{"compound": "YIrP2", "space_group": "I-4m2, #119", "method": "TM", "V/N [Å³/atom]": 17.8}